First-principles data

| Compound | Symmetry | Theory | Result |
|---|---|---|---|
| BiCd(BF4)F6 | P2_1/c | r2SCAN + spin-orbit coupling | valence spin splitting 0.00 meV; valence spin splitting coefficient α 0.00 eV Å; conduction spin splitting 0.00 meV; conduction spin splitting coefficient α 0.00 eV Å |
| Rb3PaU3S8 | R-3m | HSE | calculated band gap 0.40 eV |
| SrMn2(PO4)2 | R-3 | r2SCAN+U | electron effective mass 0.48 electron masses |
| Rh3Ir2Pt | P4/mmm | r²SCAN | interband ε2 (0.5 eV) 222; interband ε2 (0.75 eV) 97; interband ε2 (1 eV) 63; interband ε2 (1.25 eV) 49; interband ε2 (1.5 eV) 43; interband ε2 (2 eV) 33 |
| LaScZn17 | R3m | r²SCAN | unscreened plasma energy of free electrons 4.14 eV; least unscreened plasma energy over polarisations 4.06 eV; lowest plasmon 12.51 eV; sunlight absorbed by an opaque piece 34 %; daylight through a 10 nm film 12 %; width of hyperbolic range 0.00 eV |
| CaYPuO6 | P-31c | r2SCAN+U | calculated least direct gap 2.18 eV; calculated band gap with spin-orbit coupling 1.80 eV |
| LaAu3Sn2 | Immm | r²SCAN | unscreened plasma energy of free electrons 3.58 eV; least unscreened plasma energy over polarisations 2.75 eV; lowest plasmon 11.51 eV; plasmonic quality −ε1/ε2 at 633 nm 0.61; sunlight absorbed by an opaque piece 36 %; daylight through a 10 nm film 26 % |
| La3Ga4Si6 | P-3m1 | r²SCAN | interband ε2 (0.5 eV) 58; interband ε2 (0.75 eV) 35; interband ε2 (1 eV) 26; interband ε2 (1.25 eV) 23; interband ε2 (1.5 eV) 26; interband ε2 (2 eV) 18 |